Simulation summary

With r2SCAN-D4//ωB97X-D3(BJ), we obtain for the gas-phase protolysis Ni(tmeda)Cl2 + CH3CH(CH3)OH → Ni(CH3CH(CH3)O)(tmeda)Cl + HCl (tmeda: tetramethylethylenediamine) (remark: the same calculation in ωB97M-V missed its lab check on transition metals' reaction enthalpies) a heat of reaction ΔH at 298 K of 90.5 kJ/mol.
Calculations on a Zn atom (bonded to 5 O; 3.07 Å from the defect) at interstitial H (charge +1; as a hydroxyl; nearest metals Zn at 2.4 Å, In at 2.5 Å, Zn at 2.5 Å, In at 2.9 Å and Zn at 3.1 Å) in In-Zn-O in the amorphous phase (In:Zn at. ratio 2:1) with r2SCAN meta-GGA (remark: such values missed their lab check; a learned potential made the glass; the sign means little, as η is near 1) yield a C_Q(⁶⁷Zn) of -16.9 MHz and an asymmetry parameter of the nuclear quadrupole interaction of 0.92.
Calculations on an unsupported 6-cation-layer HfO2 (101) slab cleaved from the tetragonal P42/nmc phase (Nb substituting Hf (1) and N substituting O (1) per 45 Å² surface cell, in the second cation layer, bare, hkl referred to 3.6 × 3.6 × 5.2 Å) with r2SCAN+rVV10 (remark: not checked against measurements; the doped film is only metastable) yield a mean Δ bond vector, doped vs undoped, in cation layer 1 from the dopant-side face of 0.27 Å, a mean Δ bond vector, doped vs undoped, in cation layer 2 from the dopant-side face of 0.16 Å, a mean Δ bond vector, doped vs undoped, in cation layer 3 from the dopant-side face of 0.09 Å, a mean Δ bond vector, doped vs undoped, in cation layer 4 from the dopant-side face of 0.04 Å, a mean Δ bond vector, doped vs undoped, in cation layer 5 from the dopant-side face of 0.02 Å and a mean Δ bond vector, doped vs undoped, in cation layer 6 from the dopant-side face of 0.01 Å.
Calculations on the aluminum vacancy complexed with calcium substituting for aluminum in AlN (total spin moment of 2 μB in the -2 charge state and 1 μB in the -3 charge state, with a metastable structure in the -2 charge state) with DD-r2SCAN (remark: the pair isn't bound at some charges; such values missed their lab check) yield a vertical PL energy, conduction band electron captured by the defect at q = -2 of 2.61 eV, a vertical photoionization energy for electron emission from charge state -3 of 4.23 eV, a vertical transition energy for radiative hole capture, initial charge state -3 of 2.42 eV and a vertical photoionization energy for hole emission from charge state -2 of 4.04 eV.
With r2SCAN meta-GGA, we obtain for B on Ga's site next to Li on Ga's site in wurtzite GaN (P63mc) (charge -2, C1 symmetry, local vibrational mode: the 6th highest of 8 found about its light atoms, in a phonon gap) (remark: further local modes may be missing) a squared amplitude of the normalised mass-weighted eigenvector on one N atom at a distance of 1.70 Å from the defect B of 0.17, a fraction of the mode's kinetic energy localized on the defect's B atom of 0.17, a squared amplitude of the normalised mass-weighted eigenvector on one N atom at a distance of 1.69 Å from the defect B of 0.15, a squared amplitude of the normalised mass-weighted eigenvector on one N atom at a distance of 1.55 Å from the defect B of 0.12 and a squared amplitude of the normalised mass-weighted eigenvector on one N atom at a distance of 1.72 Å from the defect B of 0.11.
With RPBE, we obtain for Bi solute at the Σ13 (431)/[-111] symmetrical tilt grain boundary of bcc Mo (one impurity atom per 1.01 nm²) (remark: the same calculation in r2SCAN missed its lab check) a segregation energy at the most stable site, relative to a substitutional site in bulk Mo (negative = favorable segregation) of -1.33 eV.
Calculations on an interstitial hydrogen atom complexed with titanium substituting for magnesium in MgO (charge -1, C3v symmetry, local vibrational mode: the highest of 2) with r2SCAN meta-GGA yield a fraction of the mode's kinetic energy localized on the defect's H atom of 0.98 and an angle between ⟨111⟩ and the displacement of the defect H atom of 1 °.
With PBEsol on r2SCAN geometries, we obtain for an extra Ga atom in densified amorphous SiO2 (defect charge +2, E_F at mid-gap, mean over cells (lowest-energy site in each)) (remark: not checked against measurements; the glass is a bond-switching model) a solution energy with respect to elemental bulk Ga of 3.55 eV and a dissolution energy with respect to a free Ga atom of 0.48 eV.
Calculations on an O atom (bonded to 1 Ga and 3 Zn; 3.59 Å from the defect) at an O vacancy (charge +2; the missing O was bonded to 3 In and 1 Zn; nearest metals In at 2.1 Å, In at 2.4 Å, In at 2.7 Å, Zn at 2.8 Å and Zn at 3.4 Å) in amorphous In-Ga-Zn oxide (In:Ga:Zn = 2:1:3) with LAK on r2SCAN geometries (remark: such values missed their lab check; a learned potential made the glass; includes a lasting rearrangement of the glass) yield a ¹⁷O QCC (C_Q) of -2.57 MHz.
With r2SCAN meta-GGA, we obtain for amorphous Pd80Si20 with one Pd atom replaced by Zn (averaged over the different sites) (remark: not checked against measurements; a learned potential made the glass) an E_sub with μ_Zn and μ_Pd set to the bulk elements of -0.15 eV.
With DD-r2SCAN, we obtain for hafnium substituting for aluminum in θ-Al2O3 (6-coordinate Al site, mean Al–O bond length 1.93 Å, spin-only moments 1 μB (charge 0) and 0 μB (charge -1)) (remark: such values missed their lab check) a vertical photoionization energy for electron emission from charge state -1 of 3.26 eV and a vertical transition energy for radiative hole capture, initial charge state -1 of 5.39 eV.
With LAK on r2SCAN geometries, we obtain for an O atom (bonded to 3 In and 1 Zn; 2.80 Å from the defect) at interstitial H (charge -1; as H on metal; nearest metals Ga at 1.6 Å, In at 2.9 Å, In at 3.1 Å, Zn at 3.2 Å and In at 3.3 Å) in amorphous indium gallium zinc oxide with an atomic ratio of In:Ga:Zn = 10:1:1 (remark: such values missed their lab check; a learned potential made the glass; the structure isn't a minimum in HSE06; usually not the lowest form at this charge) a ¹⁷O QCC (C_Q) of 2.66 MHz.